Simulation summary

Q: What does PBEsol give for NaTlIn2ICl3 in Pm?
A: The cell volume per atom is 29.5 Å3/atom.

Q: What does r2SCAN give for TiMo5Ir2 in P-4m2 (+4.5% uniaxial strain along [100], other dimensions held)?
A: The near-Fermi-level density of states (DOS, window half-width ≈ 0.2 eV) is 0.991 states/eV per atom, the strain energy per atom is 43.97 meV per atom and the longitudinal stress in uniaxial tension (+) or compression (−) is 19.52 GPa.

Q: What does PBEsol give for alpha-tungsten monoboride ((110) biaxial strain, ε<sub>∥</sub> = +1%, ε<sub>⊥</sub> = 0)?
A: The near-Fermi-level density of states (DOS, window half-width ≈ 0.2 eV) is 0.307 states/eV per atom, the strain energy per atom is 5.378 meV per atom and the mean in-plane stress σ<sub>∥</sub> (positive = tensile) is 8.363 GPa.

Q: What does HSEsol give for mercuric oxide (HgO) in Pm-3m, cubic?
A: The calculated band gap E<sub>g</sub> is 0.00 eV.
When HgO (Pnma) is measured, the band gap is 2.19 eV (photoconductivity).